Simulation summary

monoclinic HfO2 (space group P21/c), (010) surface, 5.2 Å film by PBE -> E_vac − E_VBM 3.90 eV
chalcopyrite CuAlSe₂(110) surface, 8.0 Å film by r2SCAN+D3(BJ)-ATM -> E_vac − E_VBM 5.47 eV
scheelite-type ZrSiO₄(001) surface, 10.5 Å film by PBE -> E_vac − E_VBM 7.40 eV
H₂Al₂SO₃, neutral point defect V_O (site 3 of 3) in a sheet, 32-atom cell by vdW-DF-C09 (remark: doubtful) -> E_vac − E_VBM 3.07 eV